Computed values

dried amorphous SiO2, with strained, exposed Si and 1.4 free OH per nm², Si atom (in Cl5Si2; bonded to 3 Cl and Si) of reacted Si2Cl6 (split into Cl5Si2 (on O) and Cl (on Si)), coverage 0.69 per nm² by r²SCAN ΔSCF on r²SCAN+rVV10 geometries (remark: not checked against measurements; one small patch, and a learned potential made the glass; the surface is metastable, as it has a lower form; other products may be lower) → ΔE_B(Si 2p3/2) relative to Si coordinated by 3 Cl and one Si in Si2Cl6 gas -0.49 eV, Si 2p3/2 BE shift due to initial-state effects (ref. Si bound to 3 Cl and Si in Si2Cl6 vapour) 0.07 eV, final-state contribution to the Si 2p3/2 core-level shift relative to Si bonded to 3 Cl and Si in gas-phase Si2Cl6 -0.56 eV
O(2×1)/Mo(110) with threefold-hollow adsorption at θ_O = 0.5, Si atom (bonded to 2 H, and to 3 Mo of the surface) of intact adsorbed Si2H6, coverage 0.89 per nm² by RPBE ΔSCF on r²SCAN+rVV10 geometries (remark: not checked against measurements; partly dissociated, with a bond stretched by over 18%) → vacuum-referenced Si 2p3/2 binding-energy shift (work function of the adsorbate-free surface added) vs. gas-phase Si2H6 (Si bonded to 3 H and Si) -2.20 eV
bare TiN(100) surface, Si atom (bonded to 3 H and Si, and to N of the surface) of intact adsorbed Si2H6, coverage 0.86 per nm² by RPBE ΔSCF on r²SCAN+rVV10 geometries (remark: not checked against measurements) → vacuum-referenced Si 2p3/2 binding-energy shift (work function of the adsorbate-free surface added) vs. gas-phase Si2H6 (Si bonded to 3 H and Si) -2.62 eV
Ru(0001)-p(2×2)-O (θ = 1/4, hcp sites), Si atom (bonded to 3 H and N; Si-N 1.78 Å) of intact adsorbed trisilylamine, coverage 0.99 per nm² by RPBE ΔSCF on r²SCAN+rVV10 geometries (remark: not checked against measurements; at best metastable, as a reacted form is lower) → vacuum-referenced Si 2p3/2 BE shift (adsorbate-free substrate's work function added) from the gas-phase SiH3(NSi2H6) value for Si with bonds to 3 H and N -0.98 eV
a-Al2O3 (7.2 OH/nm²), Si atom (in Cl2HSi; bonded to H and 2 Cl, and to O of the surface) of reacted SiHCl3 (split into Cl2H2OSi (with OH from the slab, with no bond to the surface) and Cl (on Al)), coverage 0.90 per nm² by HSE06 ΔSCF on r²SCAN+rVV10 geometries (remark: not checked against measurements; one small patch, and a learned potential made the glass; the surface is metastable, as it has a lower form; other products may be lower) → Si 2p3/2 core-level binding energy shift ΔE_B referenced to Si coordinated by H and 3 Cl in the free SiHCl3 molecule -1.53 eV
pristine monoclinic HfO2(-111), Si atom (in SiH3; bonded to 3 H, and to O of the surface) of reacted Si2H6 (split into SiH3 (on O) and SiH3 (on Hf)), coverage 0.76 per nm² by PBEsol ΔSCF on r²SCAN+rVV10 geometries (remark: not checked against measurements; other products may be lower) → ΔE_B(Si 2p3/2) relative to Si coordinated by 3 H and one Si in Si2H6 gas 0.21 eV
Si(100)-(2×1) with one NH2 and one H coadsorbed on each dimer in a non-alternating arrangement along the row, Si atom (in ClH2Si; bonded to 2 H and Cl, and to N of the surface) of reacted SiH2Cl2 (split into ClH4NSi (with NH2 from the slab, with no bond to the surface) and Cl (on Si)), coverage 0.85 per nm² by HSE06 ΔSCF on r²SCAN+rVV10 geometries (remark: not checked against measurements; other products may be lower) → Si 2p3/2 core-electron binding energy shift (ΔCEBE) from Si attached to 2 H and 2 Cl in an isolated SiH2Cl2 molecule -2.66 eV
(0001)-oriented β-Si3N4 with surface concentrations of 6.0 × 10¹⁴ NH2/cm² and 6.0 × 10¹⁴ NH/cm², Si atom (in Cl2Si; bonded to 2 Cl, and to 2 N of the surface) of the adsorbed product of the step N-H* + N-SiCl3* → (N)2SiCl2* + HCl (earlier: SiCl4 binds at N-H and loses Cl as HCl), coverage 0.67 per nm² by HSE06 ΔSCF on r²SCAN+rVV10 geometries (remark: not checked against measurements; the product may have lower forms) → Si 2p3/2 binding energy shift relative to Si bonded to 4 Cl in gas-phase SiCl4 -3.80 eV
clean Ir(111), Si atom (in Br2Si; bonded to 2 Br, and to 2 Ir of the surface) of reacted SiBr4 (split into Br2Si (on Ir) and 2 × Br (on Ir)), coverage 0.98 per nm² by RPBE ΔSCF on r²SCAN+rVV10 geometries (remark: not checked against measurements; other products may be lower) → Si 2p3/2 CLS relative to Si coordinated to 4 Br in an isolated SiBr4 molecule, with the pre-adsorption surface work function added -3.73 eV